Computed values

* 4H-SiC in P63mc, Re on Si's site, 4H polytype, charge +2, spin 1/2, on the quasi-cubic site of Si, about C1 symmetry, nucleus: Si with 4 C at 1.87 to 1.92 Å, 3.17 Å from the atom with the most spin: DD-PBE0 on HSE06 geometries site spin magnetisation (Voronoi-cell integration) 0.025 electrons
* HfO2 in Pca21, Al on Hf's site next to Ta on Hf's site, charge -1, spin 1/2, about C1 symmetry, nucleus: Al with 6 O at 1.89 to 2.10 Å, part of the defect, 3.73 Å from the atom with the most spin: PBEsol on HSE06 geometries (remark: the electron may be partly the host's own) site spin magnetisation (Voronoi-cell integration) 0.000 electrons